Simulation summary

Q: What does RPBE give for diffusion of the N self-interstitial along the Σ5 (310)[001] symmetric tilt grain boundary in rock-salt TiN (remark: not checked against measurements)?
A: The migration barrier along [001] is 1.89 eV, the migration barrier along [1-30] is 2.06 eV, the minimum migration barrier over directions, relative to the bulk value is 1.22 eV and the migration barrier in the easiest direction minus the bulk's, plus the segregation energy is -2.45 eV.

Task: estimate the r²SCAN+rVV10 result for an isolated Cu adatom on Al(111) with 25% Sn in the top layer (remark: the adatom is metastable, as it's lower once it enters or rearranges the surface; the added element's arrangement is assumed).
Answer: energy change on exchange with a surface atom -0.738 eV

Task: estimate the r2SCAN result for substitutional Al on the Si site at the coherent C54 TiSi2(001)/O-terminated α-quartz SiO2(0001) interface (substituting for Si 3.4 Å from the interface plane, one solute atom per 0.59 nm², matched at 1:1 surface cells, rotated by 0.1°, SiO2 strained by -2.9% and -3.4%, with a the shortest axis and c the longest) (remark: not checked against measurements; an idealized interface, with no sites tried inside the SiO2).
Answer: segregation energy relative to a substitutional site in bulk TiSi2 (negative = favorable segregation) -0.23 eV

Q: What does rev-vdW-DF2 give for the reaction Ir(C2H4)(acac)* → Ir(acac)* + C2H4* on Ir(100) (acac: acetylacetonate)?
A: The transition-state Ir–C bond length for the bond being broken is 2.36 Å, the magnitude of the TS imaginary frequency with the slab atoms held fixed is 92 cm^-1, the net adsorbate charge at the transition state from Bader analysis is -0.40 e and the ΔZPE‡ (forward) is -0.08 eV.

Q: What does LAK on r²SCAN geometries give for an O atom (bonded to 1 In and 3 Zn; 3.41 Å from the defect) at an O vacancy holding one H (charge +1; as H on metal; the missing O was bonded to 1 In and 3 Zn; nearest metals Zn at 2.0 Å, In at 2.2 Å, Zn at 2.3 Å, In at 3.0 Å and Zn at 3.1 Å) in amorphous In-Zn-O with In:Zn = 1:1 (remark: such values missed their lab check; a learned potential made the glass; includes a lasting rearrangement of the glass)?
A: The electric quadrupole coupling constant C_Q of the O-17 nucleus is 1.80 MHz.

Q: What does r2SCAN give for an O atom (bonded to 2 Ga and 1 Zn; 2.90 Å from the defect) at interstitial H (charge -1; as H on metal; nearest metals Zn at 1.7 Å, Zn at 1.7 Å, Ga at 2.5 Å, Ga at 3.1 Å and Ga at 3.3 Å) in amorphous Ga-Zn-O with Ga:Zn = 2:1 (remark: not checked against measurements; a learned potential made the glass; usually not the lowest form at this charge; includes a lasting rearrangement of the glass; without the cell's charged background, about 0.2 eV higher per unit of positive charge; with the core hole its sign may differ)?
A: The initial-state contribution to the O 1s binding energy shift from the average over O atoms in the defect-free film is 0.03 eV and the initial-state contribution to the O 1s binding energy shift, referenced to the same atom with no defect present is -0.21 eV.

Q: What does r²SCAN+rVV10 give for a loss peak (mostly the symmetric Si-H stretch of SiH2 bonded to two Ge) in the infrared difference spectrum (after less before, reacting groups only, field normal to the surface, 20 cm-1 line width) of the step SiH2* → SiH* + H* (bridging neighbouring atoms of two dimers in one row (Ge and Ge)) on otherwise clean Si(001)-2×1, with its top layer of Ge (2.4 nm² cell) (remark: not checked against measurements; the product may have lower forms)?
A: The I_IR lost per cell (one line of equal height) is 30 km/mol.

Q: What does HSE06 give for the nickel interstitial (Ni_i) in α-quartz germanium(IV) oxide (in the lowest form on its migration path) (remark: a rival form or path lies close; not checked against measurements)?
A: The charge-state +2 relaxation volume, Fermi level pinned to the valence band edge is 0.1 Å3 and the relaxation volume in charge state +2 with the Fermi level at the conduction band minimum is 18.0 Å3.

Q: What does r2SCAN give for polar o-Hf0.5Zr0.5O2 with 3.12% of the cations replaced by Sr and 1.56% of the O sites left vacant as compensation ((001) film at +2% biaxial strain, one quasi-random Zr16Hf15SrO63 cell, uniform polarization reversal with oxygen crossing the cation planes, through Pbcm) (remark: not checked against measurements)?
A: The energy barrier for polarization reversal is 168.7 meV per formula unit, the energy of the polarization-reversed state with respect to the starting state, for a fixed dopant arrangement is 1.0 meV per formula unit and the ferroelectric polarization P_s along c, half of the total reversal 2P_s is 70.4 μC/cm2.

Task: estimate the r2SCAN result for iridium diffusing by the vacancy mechanism in tungsten silicide (I4/mmm) (on W's site, paired with a vacancy of W) (remark: not checked against measurements; may not be converged with the cell's size).
Answer: binding energy of the solute–vacancy pair (positive values mean binding) 0.26 eV

Task: estimate the r²SCAN+rVV10 result for one Ne atom in LaAlO3 glass (at one cell's lowest site, centred 2.5 Å from the nearest atom of the undisturbed glass, closest contact Ne to O 2.64 Å, at rest) (remark: a learned potential made the glass; a structure isn't fully relaxed; a lower site may be missing).
Answer: highest harmonic eigenfrequency of the guest with the glass immobilised 250 cm^-1, harmonic wavenumber ν̃ of the 2nd highest guest mode in a rigid glass matrix 150 cm^-1 and 3rd highest harmonic eigenfrequency of the guest with the glass immobilised 130 cm^-1

Task: estimate the r²SCAN on HSE06 geometries result for a cobalt-on-magnesium substitution (Co_Mg) in magnesium monoxide (charge 0, spin 3/2, about D2h symmetry, nucleus: O with 5 Mg at 2.08 to 2.10 Å and 1 Co at 2.13 Å, 2.13 Å from the atom with the most spin, mean of 4 alike).
Answer: e²qQ/h for ¹⁷O -1.23 MHz and atomic spin population (Voronoi partitioning) 0.050 electrons

Task: estimate the r2SCAN result for an O atom (bonded to 2 In, 1 Ga and 1 Zn; 3.91 Å from the defect) at interstitial H (charge -1; as H on metal; nearest metals In at 1.8 Å, In at 2.3 Å, In at 2.7 Å, In at 3.0 Å and Ga at 3.2 Å) in amorphous In-Ga-Zn oxide (In:Ga:Zn = 3:1:1) (remark: not checked against measurements; a learned potential made the glass; usually not the lowest form at this charge; without the cell's charged background, about 0.2 eV higher per unit of positive charge; with the core hole its sign may differ).
Answer: initial-state contribution to the O 1s binding energy shift from the average over O atoms in the defect-free film -0.09 eV and initial-state contribution to the O 1s binding energy shift, referenced to the same atom with no defect present -0.01 eV

Q: What does harmonic transition-state theory on RPBE//rev-vdW-DF2 give for the reaction MoF6* → MoF5* + F* on Si-terminated tetragonal MoSi2(112) precovered with 3.2 N(CH3)2 per nm² (1.24 nm² cell) (remark: any barrier to entering the layer is left out; the saddle is mainly another motion than the bond's breaking; may be too fast, as any rise to the separated fragments isn't counted)?
A: The log10(reaction probability per collision from the gas) at 300 °C, site blocking by the layer ignored is 0.0.

Task: estimate the r²SCAN+rVV10 result for the etch step (*N)2(*NH)SiCl + HCl(g) → (*N)(*NH)SiCl2 + *NH (HCl breaking the Si-N back bond (to *N)) on (0001) surface of β-Si3N4 terminated by NH2 (6.0 nm⁻²) and NH (6.0 nm⁻²) (1.50 nm² cell) (remark: this method missed its lab check on barriers; a higher saddle may lie on the way; the saddle covers only part of the step).
Answer: transition-state energy minus the sum of the isolated reactant energies 1.98 eV and E_a,rev (from an intermediate) 0.14 eV

Task: estimate the r2SCAN result for a Zn atom (bonded to 4 O; 3.29 Å from the defect) at interstitial H (charge -1; as a hydroxyl; nearest metals Zn at 2.5 Å, Zn at 2.5 Å, Zn at 2.7 Å, Ga at 2.8 Å and In at 3.1 Å) in amorphous In-Ga-Zn-O (In:Ga:Zn = 1:1:2) (remark: not checked against measurements; a learned potential made the glass; it may ionize in a larger cell; metals trap two of the electrons, and in HSE06 such forms are almost never as stable as charge +1; includes a lasting rearrangement of the glass; without the cell's charged background, about 0.2 eV higher per unit of positive charge; with the core hole its sign may differ).
Answer: initial-state contribution to the Zn 1s binding energy shift from the average over Zn atoms in the defect-free film 0.12 eV and initial-state contribution to the Zn 1s binding energy shift, referenced to the same atom with no defect present -0.40 eV